First-principles data

P on Si's site with added H near the interface of nitrided SiO2 on the polar faces of 4H-SiC, 3.3 Å into the 4H-SiC from interface 1, the Si face, (0001), of 4H-SiC against nitrided SiO2 by HISS (remark: one site in one model; the passivant doesn't stay bonded at the defect; not checked against measurements) → energy gain on capture of a free H atom (positive if bound) without change of the charge state 0 2.35 eV, H binding energy Eb (free-atom reference, positive if bound, EF at the 4H-SiC CBM) 2.06 eV
interfacial N dangling bond backed by three Ga, with H added, in Si3N4 on the polar faces of GaN, 1.0 Å into the GaN from interface 2, the N face, (000-1), of GaN against Si3N4 by r2SCAN (remark: one site in one model; a lower structure may be missing; not checked against measurements) → energy gain on capture of a free H atom (positive if bound) without change of the charge state 0 4.62 eV, H BE w.r.t. isolated atom (Fermi level at GaN VB maximum, positive = bound) 4.62 eV, Eb vs. free H atom (EF = Ev + Eg/2 in GaN, > 0 if bound) 4.35 eV, hydrogen binding energy referenced to the isolated atom in the n-type limit (Fermi energy at the CBM of GaN, positive if favorable) 3.17 eV
Mg on Ga's site with added H near the interface of Al2O3 on Al0.25Ga0.75N(0001), 3.5 Å into the Al0.25Ga0.75N from interface 1, the Ga face, (0001), of Al0.25Ga0.75N against Al2O3 by HSE06 (remark: one site in one model; its depth differs with its charge; not checked against measurements) → energy gain on capture of a free H atom (positive if bound) without change of the charge state 0 3.90 eV, H BE w.r.t. isolated atom (Fermi level at Al0.25Ga0.75N VB maximum, positive = bound) 3.65 eV, Eb vs. free H atom (EF = Ev + Eg/2 in Al0.25Ga0.75N, > 0 if bound) 2.60 eV, hydrogen binding energy referenced to the isolated atom in the n-type limit (Fermi energy at the CBM of Al0.25Ga0.75N, positive if favorable) 0.74 eV
C substituting for O together with added H near the amorphous SiO2/amorphous InGaZnO4 interface (structural model 2), 1.9 Å into the amorphous InGaZnO4 from interface 1 by HSE06 (remark: one site in one model; includes a wider rearrangement of the stack; an unsure charge correction; not checked against measurements) → energy gain on capture of a free H atom (positive if bound) without change of the charge state +4 1.20 eV
an O vacancy with added H near the interface of amorphous ZrO2 on amorphous Al2O3, 5.2 Å into the amorphous Al2O3 from interface 1 by HISS (remark: one site in one model; a nearby site is lower; a lower state of another sort isn't counted; a lower structure may be missing; the passivant doesn't stay bonded at the defect; not checked against measurements) → energy gain on capture of a free H atom (positive if bound) without change of the charge state +2 2.07 eV
O vacancy with added H near the interface of orthorhombic Hf0.5Zr0.5O2(100) on amorphous SiO2, 1.8 Å into the orthorhombic Hf0.5Zr0.5O2 from interface 2 by r2SCAN (remark: one site in one model; not checked against measurements) → energy gain on capture of a free H atom (positive if bound) without change of the charge state +1 3.69 eV, energy gain on capture of a free H atom (positive if bound) without change of the charge state 0 2.96 eV, energy gain on capture of a free H atom (positive if bound) without change of the charge state -1 3.06 eV, binding energy (positive if bound) relative to a free H atom (Fermi level at the CBM of orthorhombic Hf0.5Zr0.5O2) 2.70 eV
O-vacancy–H complex near the interface of Al-doped HfO2/SiO2 on Si(001), 0.5 Å into the amorphous SiO2 from interface 2, the first interface of SiO2 with HfO2 by r2SCAN (remark: one site in one model; includes a wider rearrangement of the stack; not checked against measurements) → energy gain on capture of a free H atom (positive if bound) without change of the charge state +1 4.94 eV, BE relative to gas-phase atomic H (EF − EV = 0 in Si, positive = favorable binding) 2.74 eV, Eb vs. free H atom (EF at Si midgap, positive if bound) 2.36 eV
interfacial Al dangling bond backed by three N, with H added, in Si3N4 on the polar faces of Al0.25Ga0.75N, 0.7 Å into the Al0.25Ga0.75N from interface 1, the metal face, (0001), of Al0.25Ga0.75N against Si3N4 by HSE06 (remark: one site in one model; a lower structure may be missing; not checked against measurements) → Eb vs. free H atom (EF = Ev + Eg/2 in Al0.25Ga0.75N, > 0 if bound) 2.26 eV, hydrogen binding energy referenced to the isolated atom in the n-type limit (Fermi energy at the CBM of Al0.25Ga0.75N, positive if favorable) 3.60 eV
N on O's site with added H near the interface of amorphous Al2O3 on amorphous InGaZn4O7, 2.2 Å into the amorphous InGaZn4O7 from interface 1 by HISS (remark: one site in one model; includes a wider rearrangement of the stack; the passivant doesn't stay bonded at the defect; an unsure charge correction; its depth differs with its charge; not checked against measurements) → Eb(H) at EF = EV of a-InGaZn4O7 (vs. free H atom, Eb > 0 means bound) 5.23 eV
V_O–H complex near the m-HfO2(001)/a-SiO2 interface, 1.5 Å into the monoclinic HfO2 from interface 1 by HSE06 (remark: one site in one model; the defect moves or rebonds away from this site; includes a wider rearrangement of the stack; not checked against measurements) → energy gain on capture of a free H atom (positive if bound) without change of the charge state -1 3.19 eV, binding energy (positive if bound) relative to a free H atom (Fermi level at the CBM of monoclinic HfO2) 2.72 eV
near-interfacial Au_Si defect with H incorporated in SiO2-on-Si(001), 3.6 Å into the Si from interface 1 by HISS (remark: one site in one model; not checked against measurements) → energy gain on capture of a free H atom (positive if bound) without change of the charge state +1 2.42 eV, energy gain on capture of a free H atom (positive if bound) without change of the charge state 0 2.56 eV, energy gain on capture of a free H atom (positive if bound) without change of the charge state -1 2.24 eV, energy gain on capture of a free H atom (positive if bound) without change of the charge state -2 2.27 eV, BE relative to gas-phase atomic H (EF − EV = 0 in Si, positive = favorable binding) 2.42 eV, Eb vs. free H atom (EF at Si midgap, positive if bound) 2.53 eV
near-interfacial C_Si defect with H incorporated in HfO2-on-Si(001), 3.2 Å into the Si from interface 1, the upper (001) face of Si against HfO2 by HISS (remark: one site in one model; not checked against measurements) → energy gain on capture of a free H atom (positive if bound) without change of the charge state 0 2.02 eV, binding energy relative to an isolated H atom with the Fermi level at the Si conduction band minimum (positive = bound) 2.46 eV
B on Si's site with added H near the interface of pseudomorphic Si0.75Ge0.25 on Si(001), 3.4 Å into the Si from interface 1 by HISS (remark: one site in one model; not checked against measurements) → H BE w.r.t. isolated atom (Fermi level at Si0.75Ge0.25 VB maximum, positive = bound) 2.28 eV, Eb vs. free H atom (EF = Ev + Eg/2 in Si0.75Ge0.25, > 0 if bound) 1.70 eV, hydrogen binding energy referenced to the isolated atom in the n-type limit (Fermi energy at the CBM of Si0.75Ge0.25, positive if favorable) 1.11 eV
complex of added H and an O dangling bond (two Hf nearest neighbors) in the vicinity of the a-HfO2/single-layer MoS2 interface, 1.2 Å into the amorphous HfO2 from interface 1 by r2SCAN+rVV10 (remark: one site in one model; a lower structure may be missing; not checked against measurements) → ΔEb (positive if bound) vs. a free H atom, EF = Ev of monolayer MoS2 4.88 eV, binding energy (positive if bound) relative to a free H atom, Fermi level at mid-gap of monolayer MoS2 4.01 eV, passivation energy relative to a free H atom (positive for binding), EF at the conduction-band edge of monolayer MoS2 3.15 eV
C_O-H complex near the a-Al2O3/a-InGaZnO4 interface, 6.3 Å into the amorphous InGaZnO4 from interface 2 by r2SCAN (remark: one site in one model; includes a wider rearrangement of the stack; an unsure charge correction; the passivant doesn't stay bonded at the defect; not checked against measurements) → energy gain on capture of a free H atom (positive if bound) without change of the charge state +4 0.47 eV
C_O-H complex near the a-Al2O3/a-In3GaZn2O8 interface, 2.3 Å into the amorphous In3GaZn2O8 from interface 1 by r2SCAN (remark: one site in one model; includes a wider rearrangement of the stack; an unsure charge correction; the passivant doesn't stay bonded at the defect; its depth differs with its charge; not checked against measurements) → Eb(H) at EF = EV of a-In3GaZn2O8 (vs. free H atom, Eb > 0 means bound) 4.31 eV, detachment energy of hydrogen as a free atom when the Fermi level lies at midgap of amorphous In3GaZn2O8 3.72 eV, binding energy of H relative to a free H atom (positive if bound), Fermi level at the CBM of amorphous In3GaZn2O8 3.13 eV
C on O's site with added H near the interface of amorphous HfO2 on amorphous InGaZn4O7, 3.7 Å into the amorphous InGaZn4O7 from interface 1 by HISS (remark: one site in one model; includes a wider rearrangement of the stack; the passivant doesn't stay bonded at the defect; an unsure charge correction; not checked against measurements) → energy gain on capture of a free H atom (positive if bound) without change of the charge state +5 8.14 eV
C on Ga's site with added H near the interface of SiO2 on the polar faces of GaN, 3.7 Å into the GaN from interface 1, the Ga face, (0001), of GaN against SiO2 by HISS (remark: one site in one model; not checked against measurements) → energy gain on capture of a free H atom (positive if bound) without change of the charge state 0 3.80 eV, hydrogen binding energy referenced to the isolated atom in the n-type limit (Fermi energy at the CBM of GaN, positive if favorable) 3.38 eV
near-interface N vacancy with incorporated H in the Si3N4/Si(001) stack, 0.3 Å into the amorphous Si3N4 from interface 1 by HISS (remark: one site in one model; the carrier is trapped on other atoms nearby; the defect moves or rebonds away from this site; includes a wider rearrangement of the stack; its depth differs with its charge; not checked against measurements) → energy gain on capture of a free H atom (positive if bound) without change of the charge state 0 4.71 eV
an O vacancy with added H near the interface of amorphous Al2O3 on amorphous SiO2, 2.6 Å into the amorphous Al2O3 from interface 1 by r2SCAN (remark: one site in one model; includes a wider rearrangement of the stack; a lower structure may be missing; the passivant doesn't stay bonded at the defect; not checked against measurements) → energy gain on capture of a free H atom (positive if bound) without change of the charge state +2 0.38 eV